[CCSD(T)//ωB97X-D3(BJ)] dissociation of an isolated CFBr molecule into CF and Br⁻ upon capture of a free electron (remark: not checked against measurements): thermodynamic threshold energy at 0 K = -0.61 eV
[LAK on r2SCAN geometries] amorphous In-Ga-Zn oxide (In:Ga:Zn = 1:2:1), In atom (bonded to 7 O; to 6 O without the defect; 2.63 Å from the defect) at interstitial H (charge -1; as a hydroxyl; nearest metals Ga at 2.5 Å, Ga at 2.6 Å, Ga at 2.6 Å, Ga at 2.6 Å and In at 2.6 Å) (remark: such values missed their lab check, which had only other elements; a learned potential made the glass; metals trap two of the electrons, and in HSE06 such forms are almost never as stable as charge +1): C_Q(¹¹⁵In) = 238 MHz
[LAK on r2SCAN geometries] amorphous InGaZnO4, Ga atom (bonded to 4 O; 3.35 Å from the defect) at an O vacancy holding two H (charge +2; as one H on metal and a hydroxyl; the missing O was bonded to 3 In and 1 Ga; nearest metals In at 2.1 Å, In at 2.2 Å, Ga at 2.3 Å, In at 2.4 Å and Ga at 3.4 Å) (remark: such values missed their lab check; a learned potential made the glass; the sign means little, as η is near 1): C_Q(⁷¹Ga) = 13.9 MHz
[r2SCAN+rVV10] single Ti atom on freestanding pristine monolayer 1H-WS2, at the transition state for passing through: distortion energy of the sheet = 8.15 eV
[LAK on r2SCAN geometries] amorphous In-Ga-Zn oxide (In:Ga:Zn = 1:1:2), Zn atom (neighbours O at 1.88, 1.88, 2.00 and 2.30 Å; H at 1.72 Å; nearest metal In at 3.16 Å; 1.72 Å from the defect) at interstitial H (charge 0; as H on metal; nearest metals Zn at 1.7 Å, In at 1.8 Å, Zn at 2.7 Å, Ga at 3.3 Å and In at 3.4 Å) (remark: a learned potential made the glass; the structure isn't a minimum in HSE06; the isotropic part lacks core polarization; this form is never the stable one in HSE06): ⁶⁷Zn Fermi contact coupling constant = -32.8 MHz, ⁶⁷Zn hyperfine coupling Axx (smallest-magnitude principal value) = -14.2 MHz, intermediate-magnitude ⁶⁷Zn A-tensor principal component = -36.7 MHz, largest-magnitude principal value of the ⁶⁷Zn hyperfine tensor = -47.4 MHz
[r2SCAN-D4//ωB97X-D3(BJ)] electron-induced dipolar dissociation of gaseous SnHI3 into I⁻ and SnHI2⁺ (remark: not checked against measurements): thermodynamic threshold energy at 0 K = 7.06 eV
[DFT (PBEsol)] Cu self-adatom on Cu(100) with 25 at.% Ta in the outermost layer (remark: not checked against measurements; the adatom is partly embedded, or the surface buckles under it; the added element's arrangement is assumed): hopping barrier along the easiest diffusion direction = 0.677 eV, exchange diffusion barrier with a surface atom = 0.237 eV
[DFT (PBEsol)] NH2-functionalized (101) face of α-cristobalite SiO2 (4.9 groups/nm²), band of the twist of CH2 bonded to C and N (3 modes per cell) at the reacting site after the step N-H* + Hf(NEtMe)4 → N-Hf(NEtMe)3* + HNEtMe, 1.6 nm² cell (remark: such values missed their lab check in r2SCAN+rVV10; one of several forms of this termination; the product may have lower forms): intensity-weighted average harmonic wavenumber = 1270 cm⁻¹